Q: What does hybrid DFT (HSE06) give for vanadium incorporated on the aluminum sublattice in α-aluminum(III) oxide (spin magnetic moments of 1 and 2 μB in charge states +1 and 0, respectively) (remark: such energies were too low in their lab check)?
A: The vertical emission energy if radiative (electron capture at charge +1) is 4.16 eV, the vertical photoionization energy (electron release from charge 0) is 6.62 eV, the vertical emission energy if radiative (hole capture at charge 0) is 1.49 eV and the vertical photoionization energy (hole release from charge +1) is 3.96 eV.

Q: What does HISS give for C on O's site next to La on Hf's site in monoclinic HfO2 (P21/c) (on the O site with 4 Hf neighbours at a mean 2.20 Å, net spin 1 μB at charge -2 and 0 μB at charge -3, in a metastable form at charge -3) (remark: the pair isn't bound at some charges; the host also self-traps holes; such values missed their lab check)?
A: The vertical emission energy if radiative (hole capture at charge -3) is 3.69 eV and the vertical photoionization energy (hole release from charge -2) is 5.70 eV.

Task: estimate the DFT (r2SCAN) result for the S_O defect in ordered Hf0.5Zr0.5O2 (Pc, #7) (O site, 2 Hf + 1 Zr neighbours at a mean 2.11 Å, net moment 1 μB at charge +1 and 0 μB at charge 0) (remark: one charge is never the lowest (negative U); the host also self-traps holes; such energies were too low in their lab check).
Answer: vertical emission energy if radiative (hole capture at charge 0) 0.09 eV and vertical photoionization energy (hole release from charge +1) 1.78 eV

Task: estimate the hybrid DFT (HSE06) result for the V_La defect in rhombohedral perovskite lanthanum aluminium oxide (spin magnetic moments of 5 and 4 μB in charge states +2 and +1, respectively) (remark: such energies were too low in their lab check).
Answer: vertical emission energy if radiative (electron capture at charge +2) 4.28 eV and vertical photoionization energy (hole release from charge +2) 1.18 eV